Simulation summary

compound; space group; system; functional; remark; result
β-silicon nitride; P6₃/m, No. 176; titanium at the silicon position neighboring magnesium at the silicon position (Ti_Si–Mg_Si), net spin 1 μB at charge -1 and 0 μB at charge -2; r²SCAN + one-dimensional multiphonon theory with HSE06 coupling; "from an extrapolated curve; near or past the s-wave limit, so it only shows fast capture; such values missed their lab check badly, and real capture can be far faster"; direct MPE hole capture cross section at 300 K (initial charge -2) 2.5e-13 cm²
4H-silicon carbide; -; carbon self-interstitial neighboring the carbon self-interstitial (Cᵢ–Cᵢ), net spin 1 μB at charge +1 and 0 μB at charge 0; DD-r²SCAN + one-dimensional multiphonon theory with HSE06 coupling; such values missed their lab check badly, and real capture can be far faster; direct MPE hole capture cross section at 300 K (initial charge 0) 1.6e-16 cm²
monoclinic HfO2; P21/c; C on O's site next to La on Hf's site, on the O site with 3 Hf neighbours at a mean 2.08 Å, net spin 1 μB at charge +2 and 2 μB at charge +1, in a metastable form at charge +2; DD-r²SCAN + one-dimensional multiphonon theory with HSE06 coupling; "it has rearranged away from the named sites; one charge is never the lowest (negative U); the host also self-traps holes; from an extrapolated curve; other routes probably dominate; such values missed their lab check badly, and real capture can be far faster"; direct MPE hole capture cross section at 300 K (initial charge +1) 3.1e-24 cm²
α-alumina; -; scandium at the aluminum position (Sc_Al), net spin 0 μB at charge 0 and 1 μB at charge -1; r²SCAN + one-dimensional multiphonon theory with HSE06 coupling; "from an extrapolated curve; such values missed their lab check badly, and real capture can be far faster"; electron capture cross-section σn at 300 K via direct multiphonon emission, defect charge q = 0 before capture 5.3e-16 cm²
monoclinic zirconia; P2₁/c, No. 14; carbon at an interstitial site (Cᵢ), net spin 0 μB at charge 0 and 1 μB at charge -1, in a metastable form at charge 0; HISS + one-dimensional multiphonon theory with HSE06 coupling; "one charge is never the lowest (negative U); a lower electronic state was found; such values missed their lab check badly, and real capture can be far faster"; electron capture cross-section σn at 300 K via direct multiphonon emission, defect charge q = 0 before capture 6.2e-15 cm²
wurtzite gallium nitride; P6₃mc, No. 186; hydrogen at an interstitial site neighboring iron at the gallium position (Hᵢ–Fe_Ga), net spin 5 μB at charge +1 and 4 μB at charge 0, in a metastable form at charge 0; HSE06 + one-dimensional multiphonon theory; "a lower electronic state was found; other routes probably dominate; depends on where the coupling is taken; such values missed their lab check badly, and real capture can be far faster"; "direct MPE hole capture cross section at 300 K (initial charge 0) 2.8e-20 cm²; direct MPE hole capture cross section at 150 K (initial charge 0) 1.5e-20 cm²; direct MPE hole capture cross section at 450 K (initial charge 0) 6.4e-20 cm²; hole capture coefficient Cp at 300 K by direct multiphonon capture, initial charge state 0 2.9e-13 cm³/s; Ea of the hole-capture cross-section σp(T) around 300 K (initial charge state q = 0) 0.04 eV"
zinc-blende gallium phosphide; -; antimony at the gallium position (Sb_Ga), net spin 0 μB at charge +2 and 1 μB at charge +1; HSE06 + one-dimensional multiphonon theory; "from an extrapolated curve; other routes probably dominate; such values missed their lab check badly, and real capture can be far faster"; "electron capture cross-section σn at 300 K via direct multiphonon emission, defect charge q = +2 before capture 1.7e-23 cm²; electron capture cross-section σn at 450 K via direct multiphonon emission, defect charge q = +2 before capture 5.6e-22 cm²; direct multiphonon rate coefficient for electron capture at T = 300 K into the defect with initial charge q = +2 3.1e-16 cm³/s; Eσ for electron capture near 300 K, initial charge state q = +2 0.21 eV"
cubic scandium oxide; -; hydrogen at an interstitial site (Hᵢ), net spin 1 μB at charge 0 and 0 μB at charge -1; r²SCAN + one-dimensional multiphonon theory with HSE06 coupling; "one charge is never the lowest (negative U); from an extrapolated curve; other routes probably dominate; near or past the s-wave limit, so it only shows fast capture; depends on where the coupling is taken; such values missed their lab check badly, and real capture can be far faster"; direct MPE hole capture cross section at 300 K (initial charge -1) 1.4e-14 cm²